DFT results

compound & case & functional & remark & result \\
\hline
H–Si(111) (one Si–H bond per top-layer atom) & surface Si atom (bonded to 3 Si, and to C of the adsorbate; 0.1 Å above the adsorbate-free surface's top heavy atom) beside reacted C2H4 (turned into C2H5 (with H from the slab, on Si)), surface coverage 0.87 nm⁻² & HSE06 ΔSCF on r2SCAN+rVV10 geometries & other products may be lower & Si 2p3/2 binding energy (referenced to the vacuum level of the adsorbate-free surface, calibrated to one measured line) 104.17 eV; Si 2p3/2 core-level shift with respect to the substrate line 0.11 eV \\
a-SiO2 with OH coverage of 4.1 nm⁻² & surface Si atom (bonded to 3 O, and to O of the adsorbate; 3.4 Å below the adsorbate-free surface's top heavy atom) beside adsorbed atomic O, surface coverage 0.69 nm⁻² & r2SCAN ΔSCF on r2SCAN+rVV10 geometries & its lab check passed, but had no case like this; one small patch, and a learned potential made the glass; the surface is metastable, as it has a lower form; a bond of the surface opens & Si 2p3/2 binding energy (referenced to the vacuum level of the adsorbate-free surface, calibrated to one measured line) 108.97 eV; Si 2p3/2 core-level shift with respect to the substrate line 0.11 eV; initial-state term of ΔE_B(Si 2p3/2) relative to the substrate line 0.07 eV; ΔBE_final(Si 2p3/2) vs. substrate peak 0.04 eV \\
pristine NiSi(010) in the Pnma setting with b as the smallest lattice parameter & surface Si atom (bonded to 4 Ni and Si, and to Si of the adsorbate; 0.1 Å above the adsorbate-free surface's top heavy atom) beside reacted SiCl4 (split into Cl3Si (on Ni and Si) and Cl (on Si)), surface coverage 0.89 nm⁻² & PBEsol ΔSCF on r2SCAN+rVV10 geometries & its lab check passed, but had no case like this; the thin slab distorts; the surface is metastable, as it has a lower form; other products may be lower & Si 2p3/2 XPS peak position on a Fermi-referenced binding-energy scale calibrated with one measured line 99.39 eV; Si 2p3/2 core-level shift with respect to the substrate line -0.37 eV \\
NH2/NH-terminated a-Si3N4 (4.3 NH2 nm⁻², 4.3 NH nm⁻²) & surface Si atom (bonded to 3 N, and to F of the adsorbate; 1.8 Å below the adsorbate-free surface's top heavy atom; Si-N 1.68 to 1.72 Å, Si-adsorbate F 1.61 Å) beside reacted F2 (split into 2 × F (on Si)), surface coverage 0.86 nm⁻² & HSE06 ΔSCF on r2SCAN+rVV10 geometries & its lab check passed, but had no case like this; one small patch, and a learned potential made the glass; the surface is metastable, as it has a lower form; other products may be lower & Si 2p3/2 binding energy (referenced to the vacuum level of the adsorbate-free surface, calibrated to one measured line) 105.54 eV; Si 2p3/2 core-level shift with respect to the substrate line 0.27 eV \\